SO<sub>2</sub> adsorbed on Ru(0001) precovered with 1 ML H in fcc hollows, coverage 0.99 per nm², intact; vdW-DF2 (remark: not checked against measurements; a bond of the surface opens); adsorption energy (negative if bound) 0.14 eV
MoO2I adsorbed on Mo(110) precovered with 6.2 O per nm², 1.12 nm² cell; RPBE//rev-vdW-DF2 (remark: the same calculation in rev-vdW-DF2 missed its lab check on clean surfaces; the layer rearranges into a higher form than its reference, and a lower one may exist); adsorption energy (negative if bound) -2.79 eV
SiHCl<sub>3</sub> adsorbed on the Si-terminated NiSi<sub>2</sub>(111) surface; optB88-vdW//rev-vdW-DF2 (remark: the same calculation in rev-vdW-DF2 missed its lab check); adsorption energy (negative if bound) -0.50 eV; formation energy (against HCl(g), SiH4(g) and H2(g)) -3.00 eV
tricarbonyl(2,3-dimethylbutadiene)ruthenium adsorbed on Si(100)-(2×1), with one Cl on each dimer atom, coverage 0.85 per nm², intact; r²SCAN+rVV10 (remark: not checked against measurements); adsorption energy (negative if bound) -0.53 eV
ZnMe2 adsorbed on fluorinated monoclinic HfO2(-111), with 18.3 F per nm², coverage 0.76 per nm², intact; HSE06-D3//r²SCAN+rVV10 (remark: not checked against measurements; the surface is metastable, as it has a lower form); adsorption energy (negative if bound) -0.51 eV
adsorbed SiH<sub>3</sub>(NiPr<sub>2</sub>) on the NH-terminated TiN(111) surface, with NH groups occupying all of the next N positions, coverage 1.08 per nm², intact; r²SCAN+rVV10 (remark: not checked against measurements; an idealized termination); adsorption energy (negative if bound) -0.65 eV
Ru(acac)3 adsorbed on hydroxylated α-Al<sub>2</sub>O<sub>3</sub>(0001), with 15.3 bridging OH per nm², coverage 0.73 per nm², intact; ωB97M-V//r²SCAN+rVV10 (remark: not checked against measurements); adsorption energy (negative if bound) -1.17 eV
HNMe2 adsorbed on α-quartz SiO2(0001) with 9.7 geminal silanols per nm², coverage 0.70 per nm², intact; RPA+rSE@PBEsol//r²SCAN+rVV10 (remark: the same calculation in CCSD(T)-corrected RPA+rSE missed its lab check); adsorption energy (negative if bound) -0.77 eV
CF<sub>4</sub>-adsorbed hydroxylated anatase TiO<sub>2</sub> (001) surface, 4.7 terminal OH groups/nm², coverage 0.78 per nm², intact; r²SCAN+rVV10 (remark: not checked against measurements; the real surface's reconstruction is left out); adsorption energy (negative if bound) -0.28 eV
NH<sub>3</sub> adsorbed on the W(110)(2×1)-O surface with O in threefold hollows at 1/2 ML, coverage 0.88 per nm², intact; r²SCAN+rVV10 (remark: not checked against measurements); adsorption energy (negative if bound) -1.20 eV
H2 adsorbed on β-Si3N4(0001) with 6.0 F and 6.0 NH per nm², coverage 0.67 per nm², intact; r²SCAN+rVV10 (remark: not checked against measurements); adsorption energy (negative if bound) -0.07 eV
Zn(C2H5)F adsorbed on Rh(111); r²SCAN+rVV10//rev-vdW-DF2 (remark: the same calculation in rev-vdW-DF2 missed its lab check; some starts fell apart, so it may be short-lived; the slab's lower magnetic state isn't used); adsorption energy (negative if bound) -1.72 eV; formation energy (against Zn(s), CH4(g), HF(g) and H2(g)) 0.38 eV
NH<sub>3</sub> on the (111) face of fluorinated bixbyite Y<sub>2</sub>O<sub>3</sub> with 9.3 F/nm², coverage 0.52 per nm², intact; rev-vdW-DF2//r²SCAN+rVV10 (remark: not checked against measurements; one of several forms of this termination); adsorption energy (negative if bound) -0.92 eV
CH<sub>3</sub>OH on Al/Sc-terminated Al<sub>3</sub>Sc(111); RPBE//rev-vdW-DF2 (remark: the same calculation in rev-vdW-DF2 missed its lab check); adsorption energy (negative if bound) -0.41 eV; formation energy (against CH4(g), H2O(g) and H2(g)) 0.88 eV
HCl adsorbed on Si-terminated tetragonal MoSi2(112) precovered with 3.2 CH per nm², 1.24 nm² cell; rev-vdW-DF2 (remark: this method missed its lab check on clean surfaces); adsorption energy (negative if bound) -0.29 eV; change in adsorption energy from the clean surface (positive if weaker) -0.02 eV
NH<sub>2</sub> adsorbed at the bare (001) face of β-Mo<sub>2</sub>N, coverage 0.69 per nm², intact; vdW-DF2 (remark: the same calculation in r2SCAN+rVV10 missed its lab check; the surface is metastable, as it has a lower form); adsorption energy (negative if bound) -3.17 eV
hexafluoroacetylacetone (enol) adsorbed on Si0.5Ge0.5(100)-(2×1), with one Cl on each dimer atom, coverage 0.82 per nm², intact; ωB97M-V//r²SCAN+rVV10 (remark: not checked against measurements; one random arrangement of the alloy); adsorption energy (negative if bound) -0.44 eV
clean Cu2O(111) with adsorbed AlCl3, molecular adsorption, coverage 0.81 nm⁻²; RPA+rSE@PBEsol//r²SCAN+rVV10 (remark: not checked against measurements; distant slab atoms move, so it may depend on the cell's size; counts from the monomer, though the vapour can be largely dimers; the surface is metastable, as it has a lower form); adsorption energy (negative if bound) -3.83 eV
HI adsorbed on Ni(111); RPBE//rev-vdW-DF2 (remark: the same calculation in rev-vdW-DF2 missed its lab check; some starts fell apart, so it may be short-lived); adsorption energy (negative if bound) 0.05 eV
ZrCp(NMe2)3 adsorbed on bare Ir(111), coverage 0.98 per nm², intact; rev-vdW-DF2 (remark: the same calculation in r2SCAN+rVV10 missed its lab check; at best metastable, as a reacted form is lower in r2SCAN+rVV10); adsorption energy (negative if bound) -2.78 eV
adsorbed Al(CH<sub>3</sub>CH(CH<sub>2</sub>)CH<sub>3</sub>)2Br on the Al-terminated (110) surface of γ-TiAl; rev-vdW-DF2 (remark: this method missed its lab check; some starts fell apart, so it may be short-lived); adsorption energy (negative if bound) -1.54 eV; formation energy (against Al(s), HBr(g), CH4(g) and H2(g)) 2.46 eV
HfCp(NMe2)3 adsorbed on 4H-SiC(0001), with one OH on each top Si atom, coverage 1.02 per nm², intact; rev-vdW-DF2//r²SCAN+rVV10 (remark: not checked against measurements; an idealized termination); adsorption energy (negative if bound) -0.64 eV
BH<sub>2</sub>N(C(CH<sub>3</sub>)(NCH<sub>3</sub>))(CH<sub>3</sub>)* on Co(0001); r²SCAN+rVV10//rev-vdW-DF2 (remark: the same calculation in rev-vdW-DF2 missed its lab check); adsorption energy (negative if bound) -2.73 eV; formation energy (against BH3(g), NH3(g), CH4(g) and H2(g)) 1.05 eV
H<sub>2</sub>O adsorbed on single-layer MoS<sub>2</sub> without a substrate, coverage 0.72 per nm², intact; rev-vdW-DF2//r²SCAN+rVV10 (remark: not checked against measurements); adsorption energy (negative if bound) -0.13 eV
SiH<sub>4</sub>/GaN(10-10), clean surface, coverage 1.01 per nm², intact; ωB97M-V//r²SCAN+rVV10 (remark: not checked against measurements; at best metastable, as a reacted form is lower in r2SCAN+rVV10); adsorption energy (negative if bound) -0.49 eV
CH<sub>3</sub>F on clean Ge(100)-p(2×2) with buckled dimers, coverage 0.78 per nm², intact; RPBE-D3//r²SCAN+rVV10 (remark: the same calculation in r2SCAN+rVV10 missed its lab check); adsorption energy (negative if bound) -0.20 eV
EtOH adsorbed on bare monoclinic ZrO2(-111), coverage 0.75 per nm², intact; RPBE-D3//r²SCAN+rVV10; adsorption energy (negative if bound) -1.19 eV
cod adsorbed on Pt(111), cod: 1,5-cyclooctadiene; optB88-vdW//rev-vdW-DF2 (remark: the same calculation in rev-vdW-DF2 missed its lab check); adsorption energy (negative if bound) -2.14 eV; formation energy (against CH4(g) and H2(g)) 5.98 eV
SiH<sub>3</sub>/CoSi<sub>2</sub>(111), clean surface, Si-Co-Si trilayer termination, coverage 0.91 per nm², intact; vdW-DF2 (remark: not checked against measurements); adsorption energy (negative if bound) -1.64 eV